Calculated properties

Within LAK on r2SCAN geometries, an O atom (bonded to 1 In and 3 Ga; 3.80 Å from the defect) at interstitial H (charge +1; as a hydroxyl; nearest metals Ga at 2.3 Å, Ga at 2.5 Å, In at 3.2 Å, Ga at 3.4 Å and In at 3.5 Å) in amorphous InGaZnO4 (cooled at 270 K/ps) (remark: such values missed their lab check; a learned potential made the glass; includes a lasting rearrangement of the glass) is found to have a ¹⁷O quadrupolar coupling constant C_Q of -3.10 MHz.